{"formula": "In2Sn17", "sg": "P1", "xc": "r²SCAN+rVV10 with independent particles and HSE06's gap", "high-frequency dielectric constant ε_∞ in the independent-particle approximation": 19.19, "spread of the absorption onset energy E_onset between polarisations [eV]": 0.07, "photovoltaic efficiency limit for an absorber thickness of 30 nm [%]": 20.1, "α at λ = 589 nm [per μm]": 56.44}
{"formula": "AlSiSe₃", "sg": "P3̄1m, #162", "xc": "r²SCAN+D4", "average volume per atom [Å3/atom]": 22.9}
{"formula": "Na₂BaP₂", "sg": "I4/mmm, #139", "xc": "r²SCAN", "lightest principal electron mass [mₑ]": 0.40, "electron effective mass in the heaviest direction [mₑ]": 0.64, "electron DOS mass [mₑ]": 0.44, "CB to CB+1 separation ΔE at the CBM k-point [eV]": 0.35, "minimum energy separation to the next conduction band for states near the CBM [eV]": 0.27, "splitting between the spin-up and spin-down conduction band minima [eV]": 0.00}
{"formula": "Hf₂HgB₂Te", "sg": "P3̄m1, #164", "xc": "r²SCAN+rVV10", "average volume per atom [Å3/atom]": 16.8}